Simulation summary

Within PBEsol, a neutral Mo vacancy defect (Vac<sub>Mo</sub>) (site 2 of 2) in WMo<sub>2</sub>CrN<sub>4</sub> (P3m1) (32 atoms per supercell) (remark: doubtful) is found to have an electronic density of states near the Fermi level (within about 0.4 eV) of 0.524 states/eV per atom. A neutral C vacancy defect (Vac<sub>C</sub>) in Hf<sub>4</sub>C<sub>3</sub>N (Pm-3m) (32 atoms per supercell) was studied in PBE, where its electronic density of states near the Fermi level (within about 0.4 eV) equals 0.199 states/eV per atom. Ge at the Sb position (Ge<sub>Sb</sub>) (7-fold site) in Ir3Ge7-type molybdenum antimonide (1 of 28 replaced) was studied in LDA (remark: doubtful), where its electronic density of states near the Fermi level (within about 0.4 eV) equals 0.729 states/eV per atom. Within r2SCAN, TiVGe4 (F222) is found to have an electronic density of states near the Fermi level (within about 0.4 eV) of 0.443 states/eV per atom.